Simulation summary

[HSE06@PBE] W2Se3Te, sheet: calculated smallest direct gap = 2.039 eV
[PBE+D3(BJ)] zinc-blende AlP (space group F-43m), +2.4% (110) biaxial strain, out-of-plane dimension fixed: calculated smallest direct gap = 2.777 eV [measured: unstrained AlP (zincblende, F-43m): smallest direct gap 3.62 eV (300 K, excitonic gap, photoluminescence)]
[PBEsol] O6PbSr2Ti (space group P4/mmm): calculated smallest direct gap = 1.815 eV
[GW (G₀W₀@PBE)] Ba2O6SnTi (space group Amm2), ε_biax = +0.5% in the (001) plane: calculated smallest direct gap = 4.101 eV
[HSE06@PBE] Al4AsP3 (space group Cm), -3.6% strain applied along the [010] axis: calculated smallest direct gap = 2.127 eV
[LDA] S2Zr, two-dimensional (2D) nanosheet, biaxial strain ε∥ = +1.5%: calculated smallest direct gap = 1.580 eV
[rSCAN] AlGaIn2O6 (space group R3), same cell size and shape as ScIn2GaO6: calculated smallest direct gap = 2.425 eV
[LDA] cubic CsPbBr3 (space group Pm-3m), +3% biaxial strain in the (111) plane, other dimensions held: calculated smallest direct gap = 1.631 eV
[GFN1-xTB (tight binding)] GeN8Si5 (space group Pm), ε_biax = -2% in the (001) plane: calculated smallest direct gap = 4.188 eV
[SCAN] Al2LaO6Sc (space group P-3m1): calculated smallest direct gap = 4.375 eV
[HSE06] O4SiTi (space group Imm2), at p = 7.5 GPa: calculated smallest direct gap = 5.683 eV
[r2SCAN] CaCl4Zn, two-dimensional (2D) nanosheet: calculated smallest direct gap = 4.868 eV
[HSE06@PBE] Al2LuO6Y (space group P4/mmm): calculated smallest direct gap = 5.478 eV
[RPBE] NaAgClBr (space group R3m), -0.75% biaxial strain in the (0001) plane: calculated smallest direct gap = 2.571 eV
[GW (G₀W₀@PBE)] ScInN2 (space group P4/mmm), -3% uniaxial strain along [110]: calculated smallest direct gap = 1.573 eV
[PBE] LiBiCl6 (space group R-3), -1% uniaxial strain along [0001]: calculated smallest direct gap = 0.677 eV